Computed values

## In8N7As (R3)
PET-OMat-S (machine-learned potential) results
softest optical mode frequency at q = 0 (negative if unstable): 59.69 1/cm

## ZnO (F-43m), -4.5% (110) biaxial strain
PBE0@PBE results
calculated direct band gap: 3.134 eV
expt.: unstrained ZnO (zinc blende, F-43m): band gap = 3.27 eV

## AlB3N4 (P-4m2), +1.5% (110) biaxial strain
PET-OMat-S (machine-learned potential) results
energy relative to the unstrained structure: 6.001 meV per atom
mean in-plane stress σ∥ (positive = tensile): 9.026 GPa

## YCu3Se3 (R-3)
DFT-PBE results
remark: doubtful: it includes the strain energy of another functional's geometry
formation enthalpy: -0.7 eV per atom